Simulation summary

- Cd$_3$HgSe$_2$Te$_2$ (Pmm2, no. 25): Stillinger-Weber (force field) lowest optical phonon at the zone centre (negative if imaginary) 47.46 cm⁻¹
- IrAl$_2$ (Fm$\bar{3}$m, no. 225): r²SCAN lowest optical phonon at the zone centre (negative if imaginary) 246.4 cm⁻¹
- C$_2$Si (P3m1, no. 156), biaxial ε$_∥$ = -2.4%, (0001) plane: CHGNet 0.3.0 (machine-learned potential) lowest optical phonon at the zone centre (negative if imaginary) 182.7 cm⁻¹
- PdAg2Cu3Sn2 (Pm): PET-MAD-S 1.6 (machine-learned potential) lowest optical phonon at the zone centre (negative if imaginary) 54.51 cm⁻¹
- ZnSnO$_2$ (P4mm, no. 99), pressure: 2 GPa: PBEsol+U+D3(BJ) lowest optical phonon at the zone centre (negative if imaginary) 147.8 cm⁻¹
- ordered Sn$_{0.25}$Si$_{0.75}$ (R3m, no. 160), +1.5% [11$\bar{2}$0] uniaxial strain, lateral dimensions fixed: GGA-PBEsol lowest optical phonon at the zone centre (negative if imaginary) 73.45 cm⁻¹
- Li3LaBi2 (P-3m1), +2% biaxial strain in the (0001) plane, other dimensions held: r2SCAN+D3(BJ)-ATM lowest optical phonon at the zone centre (negative if imaginary) 62.20 cm⁻¹
- NbAlN2 (P-3m1), -1.2% biaxial strain in the (0001) plane: r²SCAN lowest optical phonon at the zone centre (negative if imaginary) 226.5 cm⁻¹
- AgSn (P$\bar{6}$m2, no. 187), with the lattice vectors of AgAl: GGA-PBEsol lowest optical phonon at the zone centre (negative if imaginary) 102.0 cm⁻¹
- HfSiC$_2$ (R3m, no. 160), under +3.38% shear between [11$\bar{2}$0] and [1$\bar{1}$00]: DFT-LDA lowest optical phonon at the zone centre (negative if imaginary) 121.6 cm⁻¹
- Ba$_3$W$_2$O$_8$ (R$\bar{3}$m, no. 166): SevenNet-l3i5 (machine-learned potential) lowest optical phonon at the zone centre (negative if imaginary) -173.3 cm⁻¹
- CuSnO$_2$ (P4mm, no. 99): DFT-LDA (remark: doubtful: it relaxed to a cell whose proportions differ from the given one's by over 8%) lowest optical phonon at the zone centre (negative if imaginary) 159.3 cm⁻¹
- GeSi4C5 (I-4): MACE-MPA-0 (machine-learned potential) lowest optical phonon at the zone centre (negative if imaginary) 259.3 cm⁻¹
- Li$_2$SbNbO$_6$ (R$\bar{3}$, no. 148), ε_[0001] = +1.5%, uniaxial: GGA-PBEsol lowest optical phonon at the zone centre (negative if imaginary) 144.1 cm⁻¹
- ordered Sc$_{0.5}$In$_{0.5}$N (P4/mmm, no. 123): PET-MAD-S 1.6 (machine-learned potential) lowest optical phonon at the zone centre (negative if imaginary) 169.5 cm⁻¹
- B2PN (P-4m2), -2.4% biaxial strain in the (001) plane, other dimensions held: GFN1-xTB (tight binding) lowest optical phonon at the zone centre (negative if imaginary) 387.2 cm⁻¹